DFT results

trigonal MgCdZnS3 (P3m1, #156), neutral Mg_Zn, supercell of 24 atoms; HSE06@PBE (remark: doubtful); calculated widest gap near the Fermi level 2.935 eV
BeCdHgSe3 (P3m1); AM05; calculated widest gap near the Fermi level 0.232 eV; calculated gap between filled and empty levels 0.232 eV
tetragonal ScSi2NbO8 (I-4m2, #119), Ge_Si (site 1 of 2), sublattice concentration 1/6; PBEsol; calculated widest gap near the Fermi level 2.961 eV; calculated gap between filled and empty levels 2.961 eV
WMoS2Te2 (P3m1), neutral W-on-Mo antisite, 24-atom cell; HSE06@PBE; calculated widest gap near the Fermi level 0.848 eV; calculated gap between filled and empty levels 0.848 eV